Calculated properties

According to r²SCAN with HSE06 band edges, S vacancy in Sc2O2S (P63/mmc) (remark: further charges may be stable) has an emission width at 300 K (hole capture at charge +1) of 0.51 eV.

According to r²SCAN with HSE06 band edges, the point defect F<sub>S</sub> in marrite (PbAgAsS<sub>3</sub>) (on the 4e position, fractional coordinates 0.28, 0.05, 0.16) (remark: further charges may be stable) has an emission width at 300 K (hole capture at charge -1) of 0.38 eV.

At the r²SCAN with HSE06 band edges level, the point defect Ge<sub>Mg</sub> in Mg<sub>2</sub>GeO<sub>4</sub> (Fd-3m, #227) (remark: further charges may be stable) shows an emission width at 300 K (hole capture at charge 0) of 0.74 eV.

At the r²SCAN+rVV10 with HSE06 band edges level, the point defect Ni<sub>Al</sub> in Al<sub>3</sub>AgAs<sub>2</sub>Te<sub>2</sub> (P-4m2, #115) (crystallographic site 1d, (x, y, z) = (0, 0, 0.5)) (remark: further charges may be stable) shows an emission width at 300 K (hole capture at charge -2) of 0.22 eV.